| Crystal | System | Theory | Mo-N Wiberg bond order (bond to the leaving group) | Intrinsic atomic orbital charge on the central Mo [e] | Intrinsic atomic orbital charge on the leaving N [e] | Mo-F Wiberg bond order (forming bond) |
|---|---|---|---|---|---|---|
| first transition state in the aqueous cleavage of the Mo-N bond of MoO2(OH)-NHMoO2OH (a cluster model of the oxidised surface of a nitride of Mo) by HF2⁻ | 3 further explicit waters, etchant at 1 mol/L, a path on which the metal first binds the new group; at this point: Mo-F forms | ωB97M-V/SMD//B3LYP-D4 | 0.52 | 1.82 | -0.94 | 0.04 |